## TiPdPtTe3Se3 [R3]
HSE12 results
remark: doubtful: it includes the strain energy of another functional's geometry
energy of mixing ΔE_mix (reference states: Ti2PdTe3Se3 and PdPt2Te3Se3, both in space group R3): 35.99 meV/atom